Simulation summary

monoclinic V2W3O14 (space group No. 13)
functional: r2SCAN+U
Γ_4ph/Γ_total of heat-carrying phonons at 300 K (r2SCAN+U, BTE): 8.7 %

orthorhombic CuPd3O4 (space group No. 58), temperature: 300
functional: r2SCAN+U
Γ_4ph/Γ_total of heat-carrying phonons at 300 K (r2SCAN+U, BTE): 9.6 %
Λ_50 (r2SCAN+U phonon BTE, 300 K): 170.9 nm
relative increase in r²SCAN+U κ_ph at T = 300 K with isotope scattering switched off: 8.1 %

Ag2NiGeO4 (space group P2/m), temperature: 300
functional: r2SCAN+U
Γ_4ph/Γ_total of heat-carrying phonons at 300 K (r2SCAN+U, BTE): 15.8 %
Λ_50 (r2SCAN+U phonon BTE, 300 K): 52.5 nm

cubic MgNiO2 (space group No. 227), temperature: 300
functional: r2SCAN+U
Γ_4ph/Γ_total of heat-carrying phonons at 300 K (r2SCAN+U, BTE): 3.7 %
Λ_50 (r2SCAN+U phonon BTE, 300 K): 127.4 nm
relative increase in r²SCAN+U κ_ph at T = 300 K with isotope scattering switched off: 3.7 %

Mo2O3 (space group R-3c), temperature: 300, grain: 20
functional: r2SCAN+U
Γ_4ph/Γ_total of heat-carrying phonons at 300 K (r2SCAN+U, BTE): 2.1 %
Λ_50 (r2SCAN+U phonon BTE, 300 K): 103.5 nm

PtVO4 (space group Cmmm), temperature: 300
functional: r2SCAN+U
Γ_4ph/Γ_total of heat-carrying phonons at 300 K (r2SCAN+U, BTE): 3.9 %
Λ_50 (r2SCAN+U phonon BTE, 300 K): 97.4 nm

orthorhombic NiPd4O5 (space group No. 40), temperature: 300
functional: r2SCAN+U
Γ_4ph/Γ_total of heat-carrying phonons at 300 K (r2SCAN+U, BTE): 15.7 %
Λ_50 (r2SCAN+U phonon BTE, 300 K): 132.1 nm
relative increase in r²SCAN+U κ_ph at T = 300 K with isotope scattering switched off: 8.6 %

trigonal BaSrCu12O8 (space group No. 152), temperature: 300
functional: r2SCAN+U
Γ_4ph/Γ_total of heat-carrying phonons at 300 K (r2SCAN+U, BTE): 16.8 %
Λ_50 (r2SCAN+U phonon BTE, 300 K): 19.5 nm

monoclinic YCuO2 (space group No. 13)
functional: r2SCAN+U
Γ_4ph/Γ_total of heat-carrying phonons at 300 K (r2SCAN+U, BTE): 14.1 %

trigonal KMn2FeO6 (space group No. 162), temperature: 300
functional: r2SCAN+U
Γ_4ph/Γ_total of heat-carrying phonons at 300 K (r2SCAN+U, BTE): 16.4 %
Λ_50 (r2SCAN+U phonon BTE, 300 K): 11.8 nm

monoclinic CaThV2O8 (space group No. 15)
functional: r2SCAN+U
Γ_4ph/Γ_total of heat-carrying phonons at 300 K (r2SCAN+U, BTE): 7.3 %

monoclinic CoAlB2O6 (space group No. 15)
functional: r2SCAN+U
Γ_4ph/Γ_total of heat-carrying phonons at 300 K (r2SCAN+U, BTE): 1.6 %